Simulation summary

According to transition-state theory on ωB97M-V//r2SCAN+rVV10, the reaction O-H* + ZnEt2 → O-ZnEt* + C2H6 (ZnEt2 = diethylzinc) at a full inhibitor layer of (dimethylamino)trimethylsilane (bound by SiMe3(NMe2) + H* → SiC3H9* + C2H7N; 2.5 per nm²) on amorphous HfO2 surface with an OH density of 6.7 nm⁻² (1.19 nm² supercell, gas pressure 10 Pa) (remark: not checked against measurements; one patch of a glass that a learned potential made; with estimated vibrations) has a log10(r_net / s⁻¹) per site at 150 °C, competing reactions neglected of -1.2, a log10(r_net / s⁻¹) per site at 250 °C, competing reactions neglected of -1.4 and a log10(r_net / s⁻¹) per site at 350 °C, competing reactions neglected of -1.4.
At the transition-state theory on rev-vdW-DF2//r2SCAN+rVV10 level, the reaction C7H18NSi* → CH2* + C6H16NSi* at a full inhibitor layer of (diethylamino)trimethylsilane (bound by SiMe3(NEt2) → SiC7H18N* + ½ H2; 1.9 per nm²) on Ru(0001) (clean surface) (surface cell area 1.57 nm²) (remark: r2SCAN+rVV10 missed its lab check on layers' densities and losses; faster ways of decomposing weren't searched; the product can fall back, so it assumes a further step that takes 1 s; the products may lie far above their lowest places; with estimated vibrations) shows a log10(r_net / s⁻¹) per site at 150 °C, competing reactions neglected of 1.8, a log10(r_net / s⁻¹) per site at 250 °C, competing reactions neglected of 1.3, a log10(r_net / s⁻¹) per site at 350 °C, competing reactions neglected of 1.0 and a log10(r_net / s⁻¹) per site at 450 °C, competing reactions neglected of 0.8.
According to transition-state theory on r2SCAN+rVV10, the reaction [C4H9S]* + Mo(C6H6)2 → [C4H9S]Mo(C6H6)* + C6H6 at a full inhibitor layer of butanethiol (bound by BuSH → C4H9S* + ½ H2; 6.1 per nm²) on W(110) (clean surface) (1.48 nm² supercell, gas pressure 10 Pa) (remark: not checked against measurements; a structure isn't fully relaxed; from a constrained structure, not a true saddle; the final products' energy is unknown; with estimated vibrations) has a log10(r_net / s⁻¹) per site at 150 °C, competing reactions neglected of -100.8, a log10(r_net / s⁻¹) per site at 250 °C, competing reactions neglected of -81.7 and a log10(r_net / s⁻¹) per site at 350 °C, competing reactions neglected of -68.6.
According to transition-state theory on rev-vdW-DF2//r2SCAN+rVV10, the reaction [C6H6N]* + Mo(MeCp)(CO)2(NO) → [C6H6N]Mo(MeCp)(CO)(NO)* + CO (Mo(MeCp)(CO)2(NO) = dicarbonyl(methylcyclopentadienyl)(nitrosyl)molybdenum) at a full inhibitor layer of aniline (bound by aniline → C6H6N* + ½ H2; 4.5 per nm²), less one molecule per cell, on TiN (100), bare (1.78 nm² supercell, gas pressure 10 Pa) (remark: not checked against measurements; from a constrained structure, not a true saddle; its electronic state is in doubt; with estimated vibrations) has a log10(r_net / s⁻¹) per site at 150 °C, competing reactions neglected of -17.5, a log10(r_net / s⁻¹) per site at 250 °C, competing reactions neglected of -14.8 and a log10(r_net / s⁻¹) per site at 350 °C, competing reactions neglected of -13.0.
According to transition-state theory on r2SCAN+rVV10, the reaction O-H* + Ru(EtCp)2 → O-Ru(EtCp)* + EtCpH (Ru(EtCp)2 = bis(ethylcyclopentadienyl)ruthenium) at a full inhibitor layer of phenol (bound by phenol + OH* → C6H5O* + H2O; 4.1 per nm²), less one molecule per cell, on amorphous SiO2 surface with an OH density of 4.1 nm⁻² (1.45 nm² supercell, gas pressure 10 Pa) (remark: not checked against measurements; from a constrained structure, not a true saddle; one patch of a glass that a learned potential made; the final products' energy is unknown; the slab has a lower form; with estimated vibrations) has a log10(r_net / s⁻¹) per site at 150 °C, competing reactions neglected of -66.0, a log10(r_net / s⁻¹) per site at 250 °C, competing reactions neglected of -54.0 and a log10(r_net / s⁻¹) per site at 350 °C, competing reactions neglected of -45.8.